Calculated properties

optB86b-vdW gives Ca1 Se3 Zn2 (space group #156) a hole effective mass (harmonic mean over directions) of 0.516 m₀.
GLLB-SC gives Mg2SiGeAs4 (space group I-4) a hole effective mass (harmonic mean over directions) of 0.276 m₀.
SOGGA predicts that Br6 Ca1 Sn2 (space group #166) has a hole effective mass (harmonic mean over directions) of 1.966 m₀.
r²SCAN predicts that Ba2CrVSO5 (space group I4mm) (remark: not the ground state) has a hole effective mass (harmonic mean over directions) of 0.534 m₀ and a max. atomic spin moment m_s of 2.591 μ_B.